Computed values

[r²SCAN] Ti2MoRh in #225, in the unit cell of Ti2MoCo: density of states within about 0.2 eV of the Fermi energy = 0.831 states/eV per atom, average band velocity magnitude at EF = 3.821 10⁵ m/s
[GGA-PBEsol] Ca2CdO2I2 in C2/m: formation enthalpy = -2.00 eV per atom
[r²SCAN] RhCo2Ir2Al5 in P4/mmm, on the lattice of RhCo2Ni2Al5: magnetization M = 0.07 μ_B/atom
[GGA-PBEsol] W2MoSiC4 in #156, (0001) biaxial strain, ε = -2%: calculated energy band gap = 0.00 eV
[GFN1-xTB (tight binding)] ordered In0.8Al0.2P in #119: shear modulus (VRH average) = 26.72 GPa, Hill-averaged Young's modulus = 71.04 GPa, c11 = 111.1 GPa, c12 = 41.75 GPa, c13 = 57.42 GPa, c33 = 88.78 GPa
[HSE] In3Al5As3Sb5 in #160: calculated Eg (direct) = 0.360 eV
[r²SCAN] scheelite-type PbWO4, -0.5% [001] uniaxial strain: me* = 1.01 m_0
[GGA-PBEsol] Cd4SnSTe2Se2 in C2/m: calculated energy band gap = 0.00 eV